We ran hybrid DFT (HSE06) on C on O's site near the interface of amorphous Al2O3 on amorphous InGaZnO4 (1.2 Å into the amorphous InGaZnO4 from interface 1) (remark: one site in one model; one charge is only metastable; the glass itself may hold the carrier; includes a wider rearrangement of the stack; this method missed its lab check) and found that its transition level above valence band of amorphous InGaZnO4 (+4/0) is 3.04 eV, its transition level above valence band of amorphous InGaZnO4 (+3/+2) is 2.66 eV and its transition level above valence band of amorphous InGaZnO4 (+1/0) is 2.78 eV.
When Si-doped, O-deficient polar orthorhombic Pca2_1 Hf0.5Zr0.5O2 with Si on 6.25% of cation sites and uncompensated vacancies on 1.56% of O sites (stress-free, one quasi-random Hf15Zr15Si2O63 cell, single domain, axis 1 the long one and 3 along the polarization as counted from fluorite) is calculated with DFT (r2SCAN) (remark: not checked against measurements; the polar phase is strongly distorted), the elastic constant C44 is 77 GPa, the elastic constant C55 is 20 GPa and the elastic constant C66 is 87 GPa.
We ran PBEsol on r2SCAN+rVV10 geometries on a TiO2/SnO2 superlattice (rutile phase, (001) stacking) (3 and 3 cation planes in turn, stress-free, space group Amm2, the ideal rutile cell's axes a ≤ b) (remark: not checked against measurements) and found that its mean Born effective charge of O along a is -2.53 e, its mean Born effective charge of O along b is -2.53 e and its mean Born effective charge of O along c is -2.86 e.
When near-interface N vacancy in SiO2/GaN(1-100) (3.4 Å into the GaN from interface 2, at a site bonded to 4 Ga) is calculated with hybrid DFT (HSE06) (remark: one site in one model), the net spin moment (charge state +2) is 1 μB, the shortest distance across the vacancy, Ga-Ga (charge state +2) is 3.38 Å and the largest Hirshfeld spin of one atom, on Ga (charge state +2) is 0.19 μB.